Simulation summary

Calculations on the reaction Al(iBu)3 → Al(iBu)2* + iBu* (Al(iBu)3 = triisobutylaluminium) at a full inhibitor layer of aniline (bound by aniline → C6H6N* + ½ H2; 2.6 per nm²), less one molecule per cell, on bare (110) face of molybdenum (supercell area 1.54 nm², p_gas = 10 Pa) with transition-state theory on r2SCAN+rVV10 (remark: not checked against measurements; the product can fall back, so it assumes a further step that takes 1 s; with estimated vibrations) yield a log10 of the site-normalized net reaction rate in s⁻¹ at 150 °C, with competing channels neglected of 2.4, a log10 of the site-normalized net reaction rate in s⁻¹ at 250 °C, with competing channels neglected of 1.9 and a log10 of the site-normalized net reaction rate in s⁻¹ at 350 °C, with competing channels neglected of 0.6. Calculations on the reaction Ru(tmm)(CO)3 → Ru(tmm)(CO)2* + CO* (Ru(tmm)(CO)3 = tricarbonyl(trimethylenemethane)ruthenium) at a full inhibitor layer of diethyl disulfide (bound by Et2S2 → 2 C2H5S*; 2.8 per nm²), less one molecule per cell, on clean TiN (100) facet (1.78 nm² periodic slab model) with rev-vdW-DF2//r2SCAN+rVV10 (remark: not checked against measurements; other bonds change too) yield a reaction energy from the separated reactants to the adsorbed products of 1.00 eV. With transition-state theory on optB88-vdW//r2SCAN+rVV10, we obtain for the reaction [C8H18O3P]H* + Hf(NMe2)4 → [C8H18O3P]Hf(NMe2)3* + HNMe2 (Hf(NMe2)4 = tetrakis(dimethylamido)hafnium) at a full inhibitor layer of octylphosphonic acid (bound by OctPO3H2 → PC8H18O3* + ½ H2; 5.4 per nm²) on bare (110) face of tungsten (supercell area 1.48 nm², p_gas = 10 Pa) (remark: not checked against measurements; from a constrained structure, not a true saddle; with estimated vibrations) an Arrhenius activation energy of the surface reaction starting from the adsorbed state at 250 °C of 9.03 eV, a lg(k/s⁻¹) for the reaction starting from the adsorbed state, 250 °C of -78.4 and a log10 of the reaction probability at 250 °C of -90.6. Calculations on the reaction Ru(tmm)(CO)3 → Ru(tmm)(CO)2* + CO (Ru(tmm)(CO)3 = tricarbonyl(trimethylenemethane)ruthenium) at a full inhibitor layer of acetic acid (bound by AcOH + OH* → C2H3O2* + H2O; 4.1 per nm²) on amorphous MoO3 surface bearing 4.1 OH groups per square nanometer, a model of the native oxide on Mo metal (supercell area 1.46 nm², p_gas = 10 Pa) with transition-state theory on r2SCAN+rVV10 (remark: not checked against measurements; a structure isn't fully relaxed; from a constrained structure, not a true saddle; one patch of a glass that a learned potential made; the reference layer relaxed to a lower form; with estimated vibrations) yield a base-10 logarithm of the Arrhenius A factor for reaction from the adsorbed precursor state in s⁻¹ at 250 °C of 14.0, a lg(k/s⁻¹) for the reaction starting from the adsorbed state, 250 °C of -3.2 and a log10 of the back-reaction rate constant in s⁻¹ at 250 °C of 5.9. Calculations on tetrakis(dimethylamido)hafnium adsorbed on a full inhibitor layer of HCOOH (bound by HCOOH + OH* → CHO2* + H2O; 6.7 per nm²), less one molecule per cell, on amorphous HfO2 with 6.7 OH/nm² (1.19 nm² periodic slab model) with r2SCAN+rVV10 (remark: one patch of a glass that a learned potential made) yield a shortest hafnium–oxygen distance, from the molecule to an inhibitor of 2.36 Å, a vertical distance of the precursor's Hf above the undisturbed layer's highest heavy atom of 2.1 Å and an adsorbate net charge from Bader analysis of 0.03 e. With HSE06-D3(BJ)//r2SCAN+rVV10, we obtain for the reaction MoOCl3* + H2 → MoHOCl2* + HCl on a-TiO2 (4.1 OH/nm²) bearing O-MoOCl3* from O-H* + MoOCl4 → O-MoOCl3* + HCl (1.46 nm² periodic slab model) (remark: not checked against measurements; an unconfirmed saddle; one patch of a glass that a learned potential made) an activation barrier from the adsorbed state of 0.70 eV and a transition-state energy relative to the separated reactants of 0.62 eV. Calculations on the reaction C3H7O* + H2O → iPrOH + OH* at a full inhibitor layer of isopropanol (bound by iPrOH → C3H7O* + ½ H2; 3.8 per nm²) on bare Ru(0001) (1.57 nm² cell, gas at 10 Pa) with transition-state theory on optB88-vdW//r2SCAN+rVV10 (remark: r2SCAN+rVV10 missed its lab check on layers' densities and losses; a lower path may exist; a structure isn't fully relaxed) yield a log10 of the back-reaction rate constant in s⁻¹ at 250 °C of 10.5 and a log10 of the reaction probability at 250 °C of -5.2. Calculations on tricarbonyl(trimethylenemethane)ruthenium adsorbed on bare (100) face of copper (1.01 nm² periodic slab model) with transition-state theory on rev-vdW-DF2//r2SCAN+rVV10 (remark: this method missed its lab check on desorption; the adsorbed molecule has a nearly broken bond) yield an Arrhenius desorption activation energy of the intact molecule at 250 °C of 1.34 eV, a log10 of the rate constant for non-dissociative desorption in s⁻¹ at 150 °C of 1.4, a log10 of the rate constant for non-dissociative desorption in s⁻¹ at 250 °C of 4.5, a log10 of the rate constant for non-dissociative desorption in s⁻¹ at 350 °C of 6.6 and a log10 of the rate constant for non-dissociative desorption in s⁻¹ at 450 °C of 8.0. With transition-state theory on optB88-vdW//r2SCAN+rVV10, we obtain for the reaction O-[C6H15Si]* + Ru(EtCp)2 → O-Ru(EtCp)* + [C6H15Si]EtCp (Ru(EtCp)2 = bis(ethylcyclopentadienyl)ruthenium) at a full inhibitor layer of (tert-butyl)(dimethylamino)dimethylsilane (bound by SiMe2(tBu)(NMe2) + H* → SiC6H15* + C2H7N; 2.1 per nm²), less one molecule per cell, on amorphous SiO2 with 4.1 OH per nm² (1.45 nm² cell, gas at 10 Pa) (remark: not checked against measurements; from a constrained structure, not a true saddle; one patch of a glass that a learned potential made; the final products' energy is unknown; the slab has a lower form; with estimated vibrations) a log10 of the site-normalized net reaction rate in s⁻¹ at 150 °C, with competing channels neglected of -50.3, a log10 of the site-normalized net reaction rate in s⁻¹ at 250 °C, with competing channels neglected of -41.2 and a log10 of the site-normalized net reaction rate in s⁻¹ at 350 °C, with competing channels neglected of -35.1. With HSE06-D3(BJ)//r2SCAN+rVV10, we obtain for the reaction Ru(dmbd)(CO)3 → Ru(dmbd)(CO)2* + CO (Ru(dmbd)(CO)3 = tricarbonyl(2,3-dimethylbutadiene)ruthenium) on hydroxylated hexagonal La2O3(0001) (10.0 OH/nm²) (1.20 nm² periodic slab model) (remark: not checked against measurements; the slab has a lower form; the surface has many forms, and lower ones may exist) a reaction energy from the separated reactants to the adsorbed products of -0.37 eV, an overall reaction energy, separated reactants to separated products of -0.08 eV and an E_des of the gaseous product of 0.30 eV. Calculations on the reaction [C6H5N]H* + MoO2(acac)2 → [C6H5N]MoO2(acac)* + Hacac (MoO2(acac)2 = bis(acetylacetonato)dioxomolybdenum) at a full inhibitor layer of aniline (bound by aniline + OH* → C6H6N* + H2O; 4.5 per nm²) on amorphous Al2O3 with 7.2 OH/nm² (1.11 nm² periodic slab model) with HSE06-D3(BJ)//r2SCAN+rVV10 (remark: not checked against measurements; from a constrained structure, not a true saddle; one patch of a glass that a learned potential made; the slab has a lower form) yield a transition-state energy relative to the separated reactants of 3.89 eV. With optB88-vdW//r2SCAN+rVV10, we obtain for the reaction MoCl5 → MoCl4* + Cl* at a full inhibitor layer of butylphosphonic acid (bound by BuPO3H2 → PC4H10O3* + H*; 2.8 per nm²) on model of the native oxide film on cobalt, wurtzite CoO(0001) with bridging OH at a surface density of 5.7 nm⁻² (1.40 nm² periodic slab model) (remark: not checked against measurements; from a constrained structure, not a true saddle; this method nearly closes the oxide's gap) a transition-state energy relative to the separated reactants of -0.84 eV, an activation barrier from the adsorbed state of 1.16 eV and a shift of the transition-state energy by the inhibitor, inhibited less uninhibited surface, each at its best site of 3.12 eV. Calculations on the reaction HfCl4 → HfCl3* + Cl* at a full inhibitor layer of butanethiol (bound by BuSH → C4H9S* + ½ H2; 5.7 per nm²), less one molecule per cell, on bare (111) face of iridium (supercell area 1.59 nm², p_gas = 10 Pa) with transition-state theory on optB88-vdW//r2SCAN+rVV10 (remark: not checked against measurements; the product can fall back, so it assumes a further step that takes 1 s; with estimated vibrations) yield a log10 of the site-normalized net reaction rate in s⁻¹ at 150 °C, with competing channels neglected of -8.9, a log10 of the site-normalized net reaction rate in s⁻¹ at 250 °C, with competing channels neglected of -9.6 and a log10 of the site-normalized net reaction rate in s⁻¹ at 350 °C, with competing channels neglected of -10.1. Calculations on the reaction Si-H* + Ru(tmm)(CO)3 → Si-Ru(CO)3(tmm·H)* (Ru(tmm)(CO)3 = tricarbonyl(trimethylenemethane)ruthenium) on Si(100)-(2×1), with one OH and one H on each dimer, and every OH on the same side of the row (1.18 nm² cell, gas at 10 Pa) with transition-state theory on optB88-vdW//r2SCAN+rVV10 (remark: r2SCAN+rVV10 missed its lab check on sticking probabilities; from a constrained structure, not a true saddle; with estimated vibrations) yield a lg(k/s⁻¹) for the reaction starting from the adsorbed state, 250 °C of -2.9.